At the SevenNet-0 (machine-learned potential) level, InO7ScSi2 [#74] (remark: doubtful: the cell and its end members may not have kept one structure) shows an enthalpy of mixing ΔH_mix from the Fd-3m end members In2Si2O7 and Sc2Si2O7 of 6.837 meV per atom.